Calculated properties

Q: What does r2SCAN+rVV10 give for a germanium dangling bond with two Si back-bonds and one Ge back-bond near the SiO2/Si0.75Ge0.25(001) interface, Si0.75Ge0.25 relaxed (0.9 Å into the Si0.75Ge0.25 from interface 1, total charge 0, reaction: Ge• + NH3 → Ge-NH2 + H) (remark: one path at one site in one model; the bonds that change differ from those named; the released atom ends up bonded, not free; not checked against measurements)?
A: The apparent reaction barrier measured from the isolated neutral dangling bond and gaseous NH3 is 0.72 eV and the E_FS relative to neutral DB + NH3(g) is 0.68 eV.